crystal	space group	case	method	mean distance from B to 3 Si neighbours (for the defect's B) [Å]
3C-carborundum	F-43m	vacant carbon site paired with substitutional boron on the carbon site, 3C polytype, charge +1, Cs symmetry	PBEsol at r²SCAN's lattice	1.903